Simulation summary

[DFT (LDA)] orthorhombic NiB2 (space group Pmmn, orthorhombic): calculated band-gap energy = 0.00 eV
[DFT-HSE06] triclinic Li3CuGa2Al2Ge8N16 (space group P1, triclinic): calculated band-gap energy = 2.75 eV